Computed values

N on Si's site with added H near the interface of nitrided SiO2 on 4H-SiC(11-20), 2.3 Å on the 4H-SiC side of interface 1 | TASK (remark: one site in one model; shallow levels aren't counted; the passivant doesn't stay bonded at the defect; includes a wider rearrangement of the stack; its depth differs with its charge) | favoured charge state with the Fermi energy at the 4H-SiC VBM 2 e | stable charge state at the CBM of 4H-SiC 0.00 e